Calculated properties

crystal	case	theory	remark	result
SiCl4(ads) → SiCl3(ads) + Cl(ads) on Si-terminated tetragonal WSi2(112), N(CH3)2-precovered at 4.0 nm⁻²	simulation cell of 1.24 nm² in the surface plane	harmonic transition-state theory on RPBE//rev-vdW-DF2	the barrier may be too low, as DFT didn't follow the whole path; may be too fast, as any rise to the separated fragments isn't counted	log10(reaction probability per collision from the gas) at 300 °C, site blocking by the layer ignored -14.4
HCHO* → CH2* + O* on Mo(110) already carrying 3.6 × 10¹⁴ PF3/cm²	simulation cell of 1.12 nm² in the surface plane	harmonic transition-state theory on rev-vdW-DF2	this method missed its lab check on clean surfaces' barriers; any barrier to entering the layer is left out	log10(reaction probability per collision from the gas) at 300 °C, site blocking by the layer ignored 0.0
reaction RhCp(CO)2* → Rh(CO)2* + (Cp)* on Rh(211) precovered with 1.7 (Cp) per nm²	simulation cell of 1.78 nm² in the surface plane	harmonic transition-state theory on rev-vdW-DF2	this method missed its lab check on clean surfaces' barriers; the layer rearranges into a higher form than its reference, and a lower one may exist; the search may have missed a lower arrangement of the layer; may be too fast, as any rise to the separated fragments isn't counted	log10(reaction probability per collision from the gas) at 300 °C, site blocking by the layer ignored 0.0
Si2H6* dissociation to SiH3SiH2* + H* on the Ru/Si termination of CsCl-type RuSi(110), Si-precovered at 14.4 nm⁻²	simulation cell of 0.97 nm² in the surface plane	harmonic transition-state theory on RPBE//rev-vdW-DF2	-	base-10 logarithm of the reactive sticking coefficient at 300 °C -12.1
reaction Sc(Me-amd)Cp2* → Sc(CH3NC(CH3)NCH2)Cp2* + H* on Al/Sc-terminated Al3Sc(111) precovered with 6.9 CH3 per nm²	2.03 nm² cell, Me-amd: N,N'-dimethylacetamidinate	harmonic transition-state theory on RPBE//rev-vdW-DF2	may be too fast, as any rise to the separated fragments isn't counted	log10(reaction probability per collision from the gas) at 300 °C, site blocking by the layer ignored -29.1
CuI* → Cu* + I* on θ-CuAl2(001) (Al-terminated) with 6.2 C2H5/nm² preadsorbed	simulation cell of 1.46 nm² in the surface plane	harmonic transition-state theory on RPBE//rev-vdW-DF2	the layer has a lower arrangement that the search missed; the barrier may be too high, as the path starts above the reactants' lowest state; the saddle has no imaginary mode on a rigid slab; the surface itself rearranges	log10(reaction probability per collision from the gas) at 300 °C, site blocking by the layer ignored -0.2
the reaction Ru(cymene)(tmm)* → Ru(cyclo[C(C(CH3)2)CHCHC(CH3)CHCH])(tmm)* + H* on Ru(0001) precovered with 7.5 O per nm²	1.59 nm² cell, cymene: p-cymene, tmm: trimethylenemethane	harmonic transition-state theory on RPBE//rev-vdW-DF2	the barrier may be too high, as the path starts above the reactants' lowest state; any barrier to entering the layer is left out; may be too fast, as any rise to the separated fragments isn't counted	log10(reaction probability per collision from the gas) at 300 °C, site blocking by the layer ignored -29.4
the reaction Ir(EtCp)(cod)* → Ir(cyclo[CCH2CH2CHCHCH2CH2CH])(EtCp)* + H* on Ir(211) precovered with 7.7 CO per nm²	1.82 nm² cell, cod: 1,5-cyclooctadiene	harmonic transition-state theory on r²SCAN+rVV10//rev-vdW-DF2	the same calculation in rev-vdW-DF2 missed its lab check on clean surfaces' barriers; the barrier may be too high, as the path starts above the reactants' lowest state; any barrier to entering the layer is left out; may be too fast, as any rise to the separated fragments isn't counted	log10(reaction probability per collision from the gas) at 300 °C, site blocking by the layer ignored -0.4